Calculated properties

trigonal CuNiRu [P3m1, #156] was studied in PBEsol, where its density equals 10.38 g/cm³, its mean distance to the nearest neighbour equals 2.503 Å, its lattice constant a equals 2.578 Å, its lattice constant c equals 6.207 Å and its mean distance from the Ru site to its 12 nearest neighbours equals 2.575 Å.
rhombohedral copper chromium disulfide (CuCrS2) [R-3m, #166] was studied in PBEsol, where its density equals 4.239 g/cm³, its mean distance to the nearest neighbour equals 2.183 Å, its lattice constant a equals 3.467 Å, its lattice constant c equals 20.29 Å and its mean distance from the Cu site to its 2 nearest neighbours equals 2.123 Å. Measurements on it find a = 3.482, c = 18.686 Å (rhombohedral).
AuAgPb3 [C2] was studied in r2SCAN, where its density equals 11.72 g/cm³, its mean distance to the nearest neighbour equals 2.928 Å, its lattice constant a equals 11.33 Å, its lattice constant b equals 6.790 Å, its lattice constant c equals 6.956 Å and its β of the conventional cell equals 101.1 °.
BaSrZr2O6 [P4/mmm] was studied in PBEsol, where its density equals 5.830 g/cm³, its mean distance to the nearest neighbour equals 2.240 Å, its lattice constant a equals 4.154 Å, its lattice constant c equals 8.307 Å and its mean distance from the Zr site to its 6 nearest neighbours equals 2.077 Å.
Within PBE+D3(BJ), NbPtS4 [P2/m] is found to have a density of 6.133 g/cm³, a mean distance to the nearest neighbour of 2.422 Å, a lattice constant a of 5.427 Å, a lattice constant b of 3.493 Å, a lattice constant c of 5.946 Å and a β of the conventional cell of 90.85 °.
hexagonal NbMg14Na [P-6m2, #187] was studied in PBEsol, where its density equals 2.141 g/cm³, its mean distance to the nearest neighbour equals 3.066 Å, its lattice constant a equals 6.342 Å, its lattice constant c equals 10.16 Å and its mean distance from the Nb site to its 12 nearest neighbours equals 3.092 Å.
cubic WSiO4 [F-43m, #216] was studied in PBEsol, where its density equals 3.435 g/cm³, its mean distance to the nearest neighbour equals 1.667 Å, its lattice constant a equals 8.111 Å and its mean distance from the W site to its 4 nearest neighbours equals 1.890 Å.
Within r2SCAN, GeSnO4 [P312] is found to have a density of 3.435 g/cm³, a mean distance to the nearest neighbour of 1.782 Å, a lattice constant a of 5.407 Å, a lattice constant c of 9.750 Å and a mean distance from the Sn site to its 4 nearest neighbours of 1.936 Å.
Al3Ta2N3O4 [I-4m2] was studied in r2SCAN, where its density equals 6.443 g/cm³, its mean distance to the nearest neighbour equals 1.970 Å, its lattice constant a equals 4.011 Å, its lattice constant c equals 17.59 Å and its mean distance from the Al site to its first shell of neighbours equals 2.674 Å.
monoclinic PtGe3Se2Te2 [C2/m, #12] was studied in PBEsol, where its density equals 7.813 g/cm³, its mean distance to the nearest neighbour equals 2.712 Å, its lattice constant a equals 13.13 Å, its lattice constant b equals 4.006 Å, its lattice constant c equals 6.774 Å and its β of the conventional cell equals 99.70 °.
rhombohedral scandium oxide (Sc2O3) [R-3c, #167] was studied in PBEsol, where its density equals 3.981 g/cm³, its mean distance to the nearest neighbour equals 2.056 Å, its lattice constant a equals 5.312 Å, its lattice constant c equals 14.12 Å and its mean distance from the Sc site to its 6 nearest neighbours equals 2.119 Å. Experimentally, Sc2O3 (Ia-3) has a density of 3.864 g/cm³ (powder, given as specific gravity).
Within PBEsol, rhombohedral magnesium silicon arsenide (MgSiAs2) [R-3m, #166] is found to have a density of 4.495 g/cm³, a mean distance to the nearest neighbour of 2.598 Å, a lattice constant a of 3.630 Å, a lattice constant c of 19.64 Å and a mean distance from the As site to its 6 nearest neighbours of 2.665 Å.